DFT results

Within DFT (r2SCAN), lithium borocarbide [P6₃/mmc] is found to have an average volume per atom of 7.6 Å³ per atom. FeSnF5 [P21] was studied in DFT (PBE), where its average volume per atom equals 17.7 Å³ per atom.